Computed values

r²SCAN+rVV10 gives a loss peak (mostly the O-H stretch of hydrogen-bonded OH2 bonded to Y) in the infrared difference spectrum (after less before, reacting groups only, field normal to the surface, 20 cm-1 line width) of the step Y-O-H* + HfCl4 → Y-O-HfCl3* + HCl (earlier: YCp3 binds at O-H and loses Cp as CpH, then H2O replaces the grafted group's Cp with OH, releasing CpH (twice)) on α-cristobalite SiO2(101) with 4.9 single silanols per nm² (1.6 nm² cell) (remark: not checked against measurements; one OH had gained or lost an atom beforehand, which the equation doesn't show; noisy force constants; the product may have lower forms) a loss of infrared intensity per cell, expressed as that of a single line of equal height of 140 km/mol.
r²SCAN+rVV10 predicts that a loss peak (mostly the Ge-H stretch of GeH bonded to three Ge) in the infrared difference spectrum (after less before, reacting groups only, field normal to the surface, 20 cm-1 line width) of the step SiH4(g) → SiH3* + H* (at two bonded surface atoms (bare Ge and bare Ge)) on otherwise H-covered Ge(110) (1.4 nm² cell) (remark: not checked against measurements; the product may have lower forms) has a loss of infrared intensity per cell, expressed as that of a single line of equal height of 17 km/mol.
r²SCAN+rVV10 gives a loss peak (mostly the antisymmetric C-H stretch of CH3 bonded to Si) in the infrared difference spectrum (after less before, reacting groups only, field normal to the surface, 20 cm-1 line width) of the step Cl* + SiMe3* → SiMe3Cl (earlier: SiMe3Cl dissociates at its bond to Cl) on bare Ir(111) (1.0 nm² cell) (remark: not checked against measurements; the product may have lower forms) a loss of infrared intensity per cell, expressed as that of a single line of equal height of 23 km/mol.
r²SCAN+rVV10 predicts that a loss peak (mostly the O-C stretch of CH3 bonded to O) in the infrared difference spectrum (after less before, reacting groups only, field normal to the surface, 20 cm-1 line width) of the step OMe* → H2C=O* + H* (earlier: OMe is adsorbed alone) on clean Mo(110) surface (A$_{cell}$ = 1.1 nm²) (remark: not checked against measurements; the product may have lower forms) has a loss of infrared intensity per cell, expressed as that of a single line of equal height of 48 km/mol.
r²SCAN+rVV10 predicts that a loss peak (mostly the Si-H stretch of SiH bonded to three Si) in the infrared difference spectrum (after less before, reacting groups only, field normal to the surface, 20 cm-1 line width) of the step Cl* + H* → HCl(g) (at neighbouring atoms of two dimers in one row (Si-Cl and Si-H)) on otherwise clean Si0.75Ge0.25(001)-2×1 (A$_{cell}$ = 2.4 nm²) (remark: not checked against measurements; the product may have lower forms) has a loss of infrared intensity per cell, expressed as that of a single line of equal height of 11 km/mol.
r²SCAN+rVV10 gives a loss peak (mostly the symmetric Si-H stretch of SiH2 bonded to two Si) in the infrared difference spectrum (after less before, reacting groups only, field normal to the surface, 20 cm-1 line width) of the step SiH2* → Si* + H2(g) (bridging the two atoms of one dimer (Si and Si)) on otherwise bare Si(001)-2×1 (A$_{cell}$ = 2.4 nm²) (remark: not checked against measurements; the product may have lower forms) a loss of infrared intensity per cell, expressed as that of a single line of equal height of 33 km/mol.
r²SCAN+rVV10 gives a loss peak (mostly the N-H stretch of weakly hydrogen-bonded NH bonded to two Si) in the infrared difference spectrum (after less before, reacting groups only, field normal to the surface, 20 cm-1 line width) of the step N-HfCl3* + NH3 → N-HfCl2(NH2)* + HCl (earlier: HfCl4 binds at N-H and loses Cl as HCl) on β-Si3N4(0001) with 6.0 NH2 and 6.0 NH per nm² (1.5 nm² cell) (remark: not checked against measurements; the product may have lower forms) a loss of infrared intensity per cell, expressed as that of a single line of equal height of 13 km/mol.